First-principles data

| crystal | space group | system | observed | method | remark | surface energy [J/m2] |
|---|---|---|---|---|---|---|
| H4NBr | P-43m, cubic | (1 1 0)-oriented surface, t_film = 5.6 Å | - | DFT (r2SCAN) | - | 0.20 |
| SnSiO4 | P-42_1m, tetragonal | (1 0 0)-oriented surface, t_film = 6.8 Å | - | DFT (PBE) | - | 0.78 |
| TiAg | P4/nmm, tetragonal | (1 1 0)-oriented surface, t_film = 4.0 Å | - | EAM (force field) | - | 1.22 |
| CoAg2Cu | Ama2, orthorhombic | (1 0 0)-oriented surface, t_film = 6.5 Å | - | EAM (force field) | - | 1.12 |
| In2NAs | R3m, rhombohedral | (11-20)-oriented surface, t_film = 7.7 Å | - | DFT (PBEsol) | - | 0.38 |
| AuInTe2 | P3m1 | (11-20) surface, 9.1 Å film | - | PET-MAD-S 1.6 (machine-learned potential) | - | 0.16 |
| In2Al2PAs3 | Cm, monoclinic | (0 1 0)-oriented surface, t_film = 4.1 Å | - | PET-MAD-S 1.6+D3(BJ) (machine-learned potential) | - | 0.71 |
| Ca3H2I4 | I4/mmm, tetragonal | (1 0 0)-oriented surface, t_film = 8.9 Å | - | MACE-MPA-0+D3(BJ) (machine-learned potential) | - | 0.26 |
| wurtzite zinc telluride | - | (11-20)-oriented surface, t_film = 6.4 Å | ZnTe (F-43m): surface energy = 0.56 J/m² ((110) face, fracture energy, fracture experiments) | DFT (PBE) | doubtful: it includes the strain energy of another functional's geometry | 0.21 |
| stishovite (silicon(IV) oxide) | - | (0 0 1)-oriented surface, t_film = 5.4 Å | SiO2 (amorphous): mean surface energy = 0.27 J/m² (surface enthalpy) | DFT (PBE) | doubtful: it includes the strain energy of another functional's geometry | 0.59 |
| TiZr | Pmmn, orthorhombic | (1 0 0)-oriented surface, t_film = 6.1 Å | - | DFT (PBEsol) | - | 1.84 |
| Hg2SeTe | R3m, rhombohedral | (11-20)-oriented surface, t_film = 4.6 Å | - | DFT (r2SCAN) | - | 0.12 |
| Nb4C2PS | P-6m2, hexagonal | (11-20)-oriented surface, t_film = 6.6 Å | - | PET-OMAD-S (machine-learned potential) | - | 2.29 |
| WMoSi4 | Imma | (110) surface, 7.8 Å film | - | DFT (LDA) | doubtful: it includes the strain energy of another functional's geometry | 2.85 |
| Cu2AlGaO4 | P-3m1, trigonal | (11-20)-oriented surface, t_film = 7.4 Å | - | DFT (PBE) | - | 1.04 |
| LaYO3 | R32 | (10-10) surface, 3.5 Å film | - | DFT (PBEsol) | - | 0.72 |
| wolframite-type manganese(II) molybdate | - | (0 0 1)-oriented surface, t_film = 7.5 Å | - | DFT (PBE) | not the ground state | 0.76 |
| TiVSi4 | Amm2, orthorhombic | (0 1 0)-oriented surface, t_film = 7.0 Å | - | PET-OMAD-S (machine-learned potential) | - | 2.02 |
| Mg4Se3Te | Cm, monoclinic | (0 1 0)-oriented surface, t_film = 8.6 Å | - | SevenNet-l3i5+D3(BJ) (machine-learned potential) | - | 0.59 |
| PbSnSe2 | R-3m, rhombohedral | (11-20)-oriented surface, t_film = 4.3 Å | - | DFT (PBE) | - | 0.15 |
| PtNiGeSi | Pmn2_1, orthorhombic | (1 0 0)-oriented surface, t_film = 5.4 Å | - | SevenNet-0 (machine-learned potential) | - | 1.02 |
| WSiC2 | P3m1, trigonal | (11-20)-oriented surface, t_film = 6.2 Å | - | DFT (PBE) | doubtful: it includes the strain energy of another functional's geometry | 1.96 |
| CoNiGeSi | Pmm2, orthorhombic | (1 1 0)-oriented surface, t_film = 4.4 Å | - | DFT (PBEsol) | - | 1.29 |
| NiAs-type IrSn | - | (10-10)-oriented surface, t_film = 6.9 Å | - | PET-OMat-S (machine-learned potential) | - | 1.05 |
| LaZnSbO | P4/nmm, tetragonal | (1 0 0)-oriented surface, t_film = 4.2 Å | - | PET-OMat-S+D3(BJ) (machine-learned potential) | - | 0.81 |
| SnGeO4 | Cmmm, orthorhombic | (0 1 0)-oriented surface, t_film = 6.6 Å | - | DFT (PBE) | doubtful: it includes the strain energy of another functional's geometry | 0.72 |
| GeSc2Te4 | I-4m2, tetragonal | (1 0 0)-oriented surface, t_film = 8.9 Å | - | PET-OMat-S (machine-learned potential) | - | 0.22 |
| Al2PSb | P3m1, trigonal | (11-20)-oriented surface, t_film = 6.1 Å | - | MACE-MPA-0 (machine-learned potential) | - | 0.46 |
| MgZnHF3 | Cmcm, orthorhombic | (1 1 0)-oriented surface, t_film = 4.5 Å | - | PET-MAD-S 1.6 (machine-learned potential) | - | 0.57 |
| wurtzite indium monophosphide | P6_3mc, hexagonal | (10-10)-oriented surface, t_film = 14.6 Å | InP (F-43m): surface energy = 0.86 J/m² (single crystal, (110) face, indentation bend fracture) | DFT (PBEsol) | doubtful: it includes the strain energy of another functional's geometry | 0.63 |
| beta-TaNO | P21/c | (001) surface, 10.2 Å film | - | rSCAN | doubtful: it includes the strain energy of another functional's geometry | 1.84 |
| niningerite (magnesium monosulfide) | - | (0 0 1)-oriented surface, t_film = 7.8 Å | - | DFT (PBEsol) | - | 0.51 |